Simulation summary

At the DD-PBE0 on HSE06 geometries level, Sc on Hf's site next to interstitial H in HfO2 (space group Pca21) (charge -1, spin 1/2, about C1 symmetry, nucleus: Hf with 7 O at 2.05 to 2.22 Å, 4.68 Å from the atom with the most spin) (remark: this charge is never the stable one; the electron may be partly the host's own) shows a net unpaired spin inside the atomic Voronoi polyhedron of 0.015 electrons.
According to hybrid DFT (HSE06), K_Al in AlN (charge +1, spin 3/2, about C3v symmetry, nucleus: Al with 4 N at 1.86 to 1.89 Å, 1.89 Å from the atom with the most spin, mean of 6 alike) (remark: a state with opposed spins is lower; the ground state is unsure) has a net unpaired spin inside the atomic Voronoi polyhedron of -0.003 electrons, a Ns↑ − Ns↓ in the atom's PAW sphere of -0.003 electrons, an integrated p spin density inside the atomic PAW sphere of -0.006 electrons and a d-projected spin magnetization within the atom's PAW sphere of 0.004 electrons.
According to hybrid DFT (HSE06), a nearest-neighbor Cᵢ–C_Si pair in 4H-SiC (4H polytype, charge -1, spin 1/2, on the quasi-cubic site of Si, about Cs symmetry, nucleus: Si with 4 C at 1.88 Å, 2.72 Å from the atom with the most spin, mean of 2 alike) has a net unpaired spin inside the atomic Voronoi polyhedron of 0.030 electrons, a Ns↑ − Ns↓ in the atom's PAW sphere of 0.007 electrons, an integrated p spin density inside the atomic PAW sphere of 0.009 electrons and a d-projected spin magnetization within the atom's PAW sphere of 0.004 electrons.
At the PBEsol on HSE06 geometries level, a nearest-neighbor N_O–C_O pair in ordered Hf₀.₅Zr₀.₅O₂ (space group Pc, monoclinic) (polar orthorhombic phase, Hf and Zr in alternate (001) planes, charge 0, spin 1/2, on the O site with 2 Hf and 2 Zr at a mean 2.19 Å and the O site with 2 Hf and 2 Zr at a mean 2.19 Å, about C1 symmetry, nucleus: Hf with 6 O at 2.02 to 2.26 Å and 1 N at 2.56 Å, 3.6 Å from the atom with the most spin) shows a net unpaired spin inside the atomic Voronoi polyhedron of 0.025 electrons.
According to PBEsol on HSE06 geometries, a nearest-neighbor O_P–Mg_Ga pair in GaP (charge -1, spin 1/2, about Cs symmetry, nucleus: Ga with 4 P at 2.35 to 2.36 Å, 3.87 Å from the atom with the most spin, mean of 2 alike) has a net unpaired spin inside the atomic Voronoi polyhedron of 0.027 electrons.
According to PBEsol on HSE06 geometries, a nearest-neighbor Zn_Al–C_Al pair in α-Al₂O₃ (charge -1, spin 1/2, about C1 symmetry, nucleus: Al with 6 O at 1.75 to 2.12 Å, 3.09 Å from the atom with the most spin) has a net unpaired spin inside the atomic Voronoi polyhedron of 0.009 electrons.
At the hybrid DFT (HSE06) level, a nearest-neighbor Hᵢ–Y_Hf pair in hafnon (HfSiO₄) (charge +1, spin 1/2, about C1 symmetry, nucleus: Si with 4 O at 1.60 to 1.68 Å, 1.68 Å from the atom with the most spin) shows a net unpaired spin inside the atomic Voronoi polyhedron of -0.009 electrons, a Ns↑ − Ns↓ in the atom's PAW sphere of -0.003 electrons, an integrated p spin density inside the atomic PAW sphere of -0.007 electrons and a d-projected spin magnetization within the atom's PAW sphere of -0.002 electrons.
According to r²SCAN on HSE06 geometries, a nearest-neighbor Se_Si–B_Si pair in Si (charge 0, spin 1/2, about Cs symmetry, nucleus: Si with 3 Si at 2.34 to 2.35 Å and 1 Se at 2.53 Å, with the most spin, mean of 2 alike) (remark: probably depends on the cell's size) has a net unpaired spin inside the atomic Voronoi polyhedron of 0.112 electrons.
At the DD-PBE0 on HSE06 geometries level, a nearest-neighbor Va_O–La_Zr pair in monoclinic ZrO₂ (charge -2, spin 1/2, on the O site with 3 Zr at a mean 2.09 Å, about C1 symmetry, nucleus: Zr with 6 O at 2.05 to 2.35 Å, 3.31 Å from the atom with the most spin) shows a net unpaired spin inside the atomic Voronoi polyhedron of -0.020 electrons.
According to hybrid DFT (HSE06), Ta on Sn's site next to Zn on Sn's site in rutile SnO2 (space group P42/mnm) (charge 0, spin 1/2, about Cs symmetry, nucleus: Sn with 6 O at 2.01 to 2.08 Å, 4.7 Å from the atom with the most spin) has a net unpaired spin inside the atomic Voronoi polyhedron of 0.000 electrons.